Relaxed structures from a DFT study of the reaction Si-N + HCl → Si-Cl + H-N of one molecule with one Si-N bond in silicon-rich hydrogenated amorphous silicon nitride (SiN:H) with 13% H (modelled as Si52N56H16)

They can include metastable forms, forms that only their symmetry keeps from distorting, and reference structures, such as a clean host or a free molecule. Many lattices were held, and may come from another functional. Learned potentials proposed many of the starting structures, and made any amorphous part.

A cell of the film after the gas was taken out (16 H, 56 N and 52 Si atoms), relaxed in r2SCAN+rVV10:
124
Lattice="11.4863 -0.1544 0.0192 -0.1547 11.3908 0.1011 0.0189 0.1016 11.1727" pbc="T T T"
H 4.193 8.042 0.085
N 4.811 5.576 0.244
Si 7.433 6.881 0.193
Si 5.077 3.826 0.468
Si 2.146 3.209 0.57
H 7.723 5.535 0.712
N 8.982 10.428 0.765
Si 0.894 10.021 0.919
N 1.567 1.611 0.958
N -0.023 6.663 1.046
H 4.273 10.398 0.977
Si 4.78 7.13 1.097
Si 9.462 8.868 1.262
N 6.416 7.575 1.436
N 7.91 1.444 1.498
Si 10.447 5.204 1.721
N 11.12 8.992 1.696
Si 8.03 11.181 1.992
N 4.796 3.43 2.129
N 2.047 3.913 2.104
Si 0.398 7.741 2.334
N 6.583 10.269 2.267
N 1.814 10.634 2.302
Si 4.926 10.778 2.252
H 7.686 3.767 2.441
Si 1.855 0.926 2.606
H 8.26 5.401 2.599
N 8.69 8.413 2.724
Si 6.98 8.633 2.704
Si 4.903 1.729 2.756
N 2.043 7.983 2.761
Si 7.842 2.384 2.926
Si 0.526 4.151 2.901
Si 3.52 4.442 2.867
N 9.197 5.703 2.853
Si 3.433 6.862 2.89
H 8.804 11.141 3.239
N 3.315 1.408 3.546
Si 2.353 9.562 3.525
N 4.1 9.838 3.556
N 6.372 1.925 3.728
Si 9.376 7.172 3.744
N 11.094 7.194 3.798
N 0.607 1.023 3.909
N 9.227 2.164 3.928
Si 10.978 2.27 4.075
N 1.146 4.932 4.344
N 6.46 8.418 4.328
N 4.079 7.229 4.448
Si 4.837 8.781 4.691
H 6.742 5.875 4.763
H 8.904 2.255 4.894
Si 2.636 4.069 4.925
H 5.615 4.177 4.937
Si 0.44 6.384 4.915
N 1.463 9.864 5.077
Si 6.067 2.791 5.178
Si 0.955 0.044 5.347
Si 3.184 1.845 5.268
Si 7.053 7.171 5.406
N 8.749 7.37 5.357
N 1.674 7.238 5.698
N 11.032 2.789 5.754
N 4.809 1.889 5.928
H 7.344 2.858 5.92
Si 3.323 6.673 5.88
N 10.726 5.84 6.101
N 3.2 4.996 6.232
N 2.216 0.831 6.314
Si 1.193 8.69 6.402
N 4.67 9.141 6.383
N 11.04 -0.083 6.467
Si 11.277 4.309 6.677
Si 9.872 7.24 6.679
H 5.076 10.024 6.695
Si 10.865 1.575 6.948
N 10.968 8.569 6.864
N 6.452 7.142 7.063
Si 4.777 7.658 7.311
Si 1.942 5.094 7.438
H 7.791 0.051 7.504
Si 5.064 1.463 7.579
H 5.202 0.004 7.767
H 8.483 4.33 7.844
Si 10.836 10.028 7.849
H 10.42 4.161 7.855
Si 2.106 1.272 8.038
N 1.972 8.689 8.013
N 9.572 1.883 8.063
N 0.605 2.113 8.105
N 6.522 2.187 8.193
N 7.636 4.741 8.233
N 9.055 7.215 8.229
N 3.643 2.039 8.338
Si 7.495 6.472 8.311
Si 7.983 1.243 8.358
Si 2.372 7.061 8.604
N 2.201 4.207 8.882
N 5.006 4.525 8.928
N 4.123 7.227 8.907
Si 6.504 3.712 9.014
Si 1.313 9.884 9.122
Si 3.658 3.475 9.248
N 9.634 9.919 9.186
Si 10.847 2.221 9.279
N 1.956 0.141 9.402
Si 9.697 8.134 9.61
Si 5.082 6.085 9.757
N 6.69 6.761 9.801
N 1.306 6.423 9.896
N 8.146 0.937 10.047
N 11.043 3.736 10.048
Si 1.138 4.667 10.147
H 9.023 5.227 10.245
N 10.857 0.916 10.391
Si 9.338 11.213 10.413
Si 0.288 7.564 10.645
N 1.232 9.07 10.698
N 6.555 3.324 10.776
Si 0.981 0.629 10.867
N 3.699 3.192 10.938
Si 9.629 4.124 11.022
Si 7.946 2.315 11.145
N 8.859 7.948 11.125
